{"formula": "PtAl", "sg": "P213", "case": "free-standing 1.22 nm thick (100) film, 10 atomic layers, both faces Al/Pt-terminated and cut 0.92 Å above the next Al/Pt layer, with 4.2 Cl atoms/nm² adsorbed in an ordered layer on the top face", "xc": "RPBE on rescaled r2SCAN geometries", "remark": "not checked against measurements", "adsorption energy per Cl atom relative to ½ Cl2 (negative = bound, no ZPE) [eV]": -1.80}